DFT results

Task: estimate the r2SCAN+U result for Cu2FeAlO4 (space group P-3m1).
Answer: root-mean-square displacement of oxygen along the c axis at 298 K 0.062 Å and rms vibrational amplitude of oxygen in a direction perpendicular to c at 298 K 0.071 Å

Task: estimate the r²SCAN result for apatite-type Ba5Os3O15Cl.
Answer: root-mean-square displacement of barium along the c axis at 298 K 0.100 Å, rms vibrational amplitude of barium in a direction perpendicular to c at 298 K 0.099 Å, root-mean-square displacement of osmium along the c axis at 298 K 0.086 Å, rms vibrational amplitude of osmium in a direction perpendicular to c at 298 K 0.085 Å, root-mean-square displacement of chlorine along the c axis at 298 K 0.172 Å and rms vibrational amplitude of chlorine in a direction perpendicular to c at 298 K 0.143 Å